formula & space group & case & theory & remark & result \\
\hline
CuPtTe$_{4}$ & P2/m & silver replacing copper, 1 in 8 & v2-sregTM & - & density of electronic states g(E) within roughly 0.4 eV on either side of the Fermi level 0.487 states/eV per atom \\
ordered In$_{0.875}$Ga$_{0.125}$As$_{0.75}$Sb$_{0.25}$ & Pm & neutral interstitial oxygen atom, 32-atom cell, from the pure elements & r2SCAN & - & E$_{f}$ -1.21 eV \\
AuLa$_{2}$ & Pnma & (001) slab, 9.4 Å film & HSE06 & doubtful: it includes the strain energy of another functional's geometry & γ$_{surf}$ 0.82 J m⁻² \\
Ag2Al & C2/c & - & TM & doubtful: it includes the strain energy of another functional's geometry & formation energy per atom -0.06 eV/atom \\
Sc8Se3S4 & C2/m & P substituting for S (site 3 of 3), 1 in 8 & PET-OMAD-S (machine-learned potential) & - & energy of substitution 0.69 eV \\
calcium nitride (Ca$_{3}$N$_{2}$) & C2/m & (100) slab, 12.1 Å film & PBEsol+D3(BJ) & - & electron affinity (EA) 0.91 eV \\
TiNiAl2 & P3m1 & (11-20) surface, 9.8 Å film & HISS & - & work function 3.62 eV \\
lithium indium diphosphate (LiInP$_{2}$O$_{7}$) & P2$_{1}$ & neutral missing oxygen atom (site 2 of 7), 44-atom cell & DD-r2SCANH & - & theoretical width of the largest electronic gap close to E$_{F}$ 7.503 eV; theoretical E$_{LUMO}$ − E$_{HOMO}$ 7.503 eV \\
ordered Ga$_{0.5}$Al$_{0.5}$As$_{0.5}$Sb$_{0.5}$ & Cm & - & r2SCAN & - & formation energy per atom 0.04 eV/atom \\
Au$_{7}$GaSb$_{2}$Sn$_{2}$ & I4/mmm & neutral antisite gallium on the tin sublattice, 24-atom cell, from the pure elements & SOGGA & doubtful: it includes the strain energy of another functional's geometry & E$_{f}$ 0.26 eV \\
Al$_{2}$AuZr & P4/mmm & mercury replacing aluminum, 1 in 16 & WC & doubtful: it includes the strain energy of another functional's geometry & energy of substitution 0.42 eV \\
S$_{4}$SnTe & Pmn2$_{1}$ & sheet, 2 layers & rVV10 & - & theoretical band-gap energy 0.71 eV \\
Au3Al2 & Pnma & - & MS-B86bl & doubtful: it includes the strain energy of another functional's geometry & formation energy per atom -0.44 eV/atom \\
pyrite-type rhodium dioxide & - & (111) slab, 8.3 Å film & HSE06 & doubtful: it includes the strain energy of another functional's geometry & γ$_{surf}$ 1.43 J m⁻² \\
Zr2GaC & R-3m & Cd substituting for Ga, 25% Cd & LDA & - & density of electronic states g(E) within roughly 0.4 eV on either side of the Fermi level 0.445 states/eV per atom \\
Al$_{4}$NiPtRu$_{2}$ & P4/mmm & cobalt replacing nickel, 1 in 4 & HSE06 & doubtful: it includes the strain energy of another functional's geometry & energy of substitution 0.32 eV \\
As$_{2}$K$_{2}$PbSn & P3m1 & - & BLYP & - & lowest ω$_{opt}$(Γ) (< 0 if imaginary) 25.68 1/cm \\
CoMoRh$_{4}$RuTa & Amm2 & - & SOGGA & - & formation energy per atom -0.33 eV/atom \\
KMgSbCl6 & P312 & Ge substituting for Sb, 16.7% Ge & r2SCAN+rVV10 & - & net spin magnetisation per cell 1 μ_B; max. atomic spin moment m$_{s}$ 0.292 μ_B \\
Bi$_{2}$Pd$_{4}$Sr & P4$_{2}$/mnm & - & PET-OMat-S (machine-learned potential) & - & arithmetic mean of the Voigt and Reuss shear moduli 22.22 GPa; aggregate Young's modulus Y (VRH) 61.14 GPa; C11 91.67 GPa; C12 69.00 GPa; C13 77.21 GPa; C33 126.3 GPa \\
barium chromate(V) (Ba$_{3}$Cr$_{2}$O$_{8}$) & R$\bar{3}$m & calcium replacing barium (10-fold site), 1 in 6 & PBEsol & - & energy of substitution 0.37 eV \\
TiNbW₄N₆ & #25 & sulfur-for-nitrogen substitution (S_N) (site 1 of 4), 1 in 12 & r2SCAN & - & lattice parameter along the a axis 2.910 Å; unit-cell edge length b 8.654 Å; lattice constant c 5.034 Å; average distance from the dopant site to its 6 nearest neighbors 2.318 Å; change in cell volume per atom 3.574 % \\
CrCu$_{2}$S$_{8}$Ti$_{3}$ & R$\bar{3}$m & neutral antisite copper on the titanium sublattice, 28-atom cell, from the pure elements & r2SCAN+rVV10 & not the ground state; doubtful: it includes the strain energy of another functional's geometry & E$_{f}$ 4.23 eV \\
Al$_{4}$IrPt$_{3}$Y$_{2}$ & P$\bar{4}$m2 & neutral missing aluminum atom (site 2 of 3), 40-atom cell & r2SCAN & - & mean outward relaxation of the nearest neighbours around the defect -0.038 Å; displacement d$_{max}$ of the most displaced host atom 0.038 Å \\
NiTi$_{2}$ & I4/mcm & (100) slab, 11.9 Å film & HSEsol & - & work function 3.26 eV \\
Pb2ZrSnO6 & R3 & - & HSE06 & - & bulk modulus K 107 GPa \\
Ni$_{3}$V & Pmmn & - & PBEsol & - & density of electronic states g(E) within roughly 0.2 eV on either side of the Fermi level 0.833 states/eV per atom \\
AgPt & Pmmn & lead replacing silver, 1 in 16 & HSE06 & doubtful: it includes the strain energy of another functional's geometry & energy of substitution 0.16 eV \\
Ir$_{8}$RhTi$_{3}$ & P2/m & - & HSE06 & - & theoretical band-gap energy 0.00 eV \\
Au$_{6}$Cu$_{5}$Ni & Immm & (001) slab, 6.0 Å film & LDA & doubtful: it includes the strain energy of another functional's geometry & γ$_{surf}$ 1.89 J m⁻² \\
Nb$_{14}$PtW & Cmmm & vanadium replacing niobium (site 3 of 6), 1 in 28 & PBEsol & - & energy of substitution 0.30 eV \\
O$_{5}$Sc$_{2}$Ti & Cmc2$_{1}$ & hafnium replacing scandium (site 1 of 2), 1 in 12 & DD-RSH-CAM & doubtful & theoretical width of the largest electronic gap close to E$_{F}$ 3.346 eV \\